Task: estimate the r²SCAN result for Ba on Al's site in wurtzite AlN in P63mc (remark: the spin is unsure).
Answer: unpaired-electron count n_unp at a net charge of +2 1, unpaired-electron count n_unp at a net charge of 0 1, unpaired-electron count n_unp at a net charge of -1 0.0 and Ba local moment for q = +2 (PAW sphere) 0.07 μ_B

Task: estimate the transition-state theory on HSE06-D3(BJ)//r²SCAN+rVV10 result for the reaction O-H* + Hf(NMe2)4 → O-Hf(NMe2)3* + HNMe2 (Hf(NMe2)4 = tetrakis(dimethylamido)hafnium) at a full inhibitor layer of bis(dimethylamino)dimethylsilane (bound by SiMe2(NMe2)2 + H* → SiC4H12N* + C2H7N; 2.0 per nm²), less one molecule per cell, on amorphous TiO2 with 4.1 OH per nm² (1.46 nm² cell, gas at 10 Pa) (remark: not checked against measurements; an unconfirmed saddle; one patch of a glass that a learned potential made; with estimated vibrations).
Answer: log10 of the net rate per site in s⁻¹ at 150 °C, ignoring competing reactions 3.5, log10 of the net rate per site in s⁻¹ at 250 °C, ignoring competing reactions 4.0 and log10 of the net rate per site in s⁻¹ at 350 °C, ignoring competing reactions 3.2

Q: What does r²SCAN on r²SCAN+rVV10 geometries give for an S atom (in COS; bonded to C, and to Si of the surface) of reacted COS (inserted into a surface Si-Si bond) on H-terminated Si(100)-(2×1) (one H per dimer atom) (coverage 0.85 per nm²) (remark: other products may be lower)?
A: The Bader charge on S in the ground state is -0.64 e, the atoms-in-molecules (AIM) charge on S with the core vacancy present and its charge counted is -0.38 e and the increase in the adsorbate's Bader electron population with the core hole (an overestimate of the charge transfer) is 0.44.

Task: estimate the ωB97M-V/C-PCM//B3LYP-D4 result for the aqueous cleavage of the Si-N bond of Si(OSiH3)2(NH2)-NHSiH3 (a cluster model of silicon oxynitride) by F⁻ (3 further explicit waters, etchant at 1 mol/L, associative path) (remark: this method missed its lab check; the change with temperature is unreliable; ωB97M-V's Si-N barriers are far below those from measured etch rates).
Answer: log10 k (Eyring, per bond, k in s⁻¹, 80 °C, 1 M etchant) -1.9

Task: estimate the B2GP-PLYP-D3(BJ)//ωB97X-D3(BJ) result for the gas-phase dissociative ionization e⁻ + CoMe → Co + CH3⁺ + 2 e⁻ (remark: not checked against measurements; the double hybrid and the other functionals disagree; spin-contaminated; an electronic state is unsure).
Answer: thermodynamic energy threshold E_thr at 0 K 11.52 eV

Task: estimate the scalar-relativistic PBE0 result for the isolated neutral Ne–Tc diatomic system (lowest electronic state found, relative to the separate atoms) (remark: not checked against measurements).
Answer: interaction energy ΔE_int at 0.2 Å 8125.4 eV, interaction energy ΔE_int at 0.25 Å 5039.4 eV, interaction energy ΔE_int at 0.3 Å 3280.1 eV, interaction energy ΔE_int at 0.35 Å 2239.6 eV, interaction energy ΔE_int at 0.4 Å 1595.3 eV and interaction energy ΔE_int at 0.45 Å 1170.5 eV

Task: estimate the GGA-PBEsol result for polar orthorhombic (Pca21) HfO2 with Ba on 3.12% of the cation sites and compensating vacancies on 1.56% of the O sites (stress-free, one quasi-random Hf31BaO63 cell, uniform polarization reversal with the polar and spacer layers swapping roles) (remark: not checked against measurements).
Answer: reaction energy of polarization switching, E_final − E_initial, without dopant rearrangement 27.2 meV per formula unit and c-axis spontaneous polarization, half the polarization change on switching 49.3 μC cm⁻²

Task: estimate the LDA result for wurtzite GaN with 4.17% Zn and 4.17% Ge on the cation sublattice (stress-free, one quasi-random Ga44Zn2Ge2N48 cell) (remark: the same calculation in r2SCAN+rVV10 missed its lab check).
Answer: basal-plane high-frequency permittivity ε∞,11, 3 ∥ c 5.70 and extraordinary component of the high-frequency dielectric tensor, E ∥ c 5.89

Task: estimate the HSE06 on r²SCAN geometries result for an O atom (neighbours Ga at 1.88 Å (which has 4 O), Zn at 1.92 Å (4 O), Ga at 1.94 Å (4 O), Ga at 2.34 Å (5 O); 2.44 Å from the defect) at an O vacancy holding two H (charge +1; as two H on metals; the missing O was bonded to 2 In and 2 Zn; nearest metals In at 2.0 Å, In at 2.2 Å, Zn at 2.2 Å, Zn at 2.3 Å and Ga at 3.4 Å) in amorphous InGaZnO4 with a low mass density of 5.24 g cm⁻³ (remark: a learned potential made the glass; this form is never the stable one in HSE06).
Answer: ¹⁷O isotropic hfcc -20.4 MHz, oxygen-17 principal hyperfine parameter A of smallest magnitude -2.7 MHz, intermediate-magnitude ¹⁷O A-tensor principal component -3.1 MHz and ¹⁷O hyperfine coupling Azz (largest-magnitude principal value) -55.3 MHz

Task: estimate the rev-vdW-DF2 result for the reaction CCHCHCHCC* → CHCHCHC* + C2* on Si-terminated tetragonal WSi2(112) (remark: not checked against measurements).
Answer: reaction energy for separately adsorbed reactants and products 0.81 eV

Q: What does B2GP-PLYP-D3(BJ)//ωB97X-D3(BJ) give for gaseous Ge(CF3) (name: (trifluoromethyl)germanium) (remark: not checked against measurements)?
A: The vertical ionization potential is 8.29 eV, the IP_ad (cation rearranges during geometry optimization) is 7.23 eV, the vertical electron affinity EA_v is 1.59 eV, the adiabatic electron affinity (EA_a) is 1.72 eV and the anion vertical detachment energy is 1.81 eV.

Q: What does r²SCAN give for an In atom (bonded to 6 O at 2.06 to 2.43 Å) in a-InGaO (In:Ga = 1:1) (defect-free, quenched sample 2) (remark: such values missed their lab check, which had only other elements; a learned potential made the glass)?
A: The ¹¹⁵In C_Q is -211 MHz and the asymmetry ηQ of the quadrupole coupling tensor is 0.63.